compound	space group	system	theory	result
V	Im-3m	-	TM	density of states within about 0.4 eV of the Fermi level 1.644 states/eV per atom
InGaAs₂	P4̄m2, #115	(100) facet, thickness t = 18.7 Å	r²SCAN+D3(BJ)-ATM	electron affinity 4.17 eV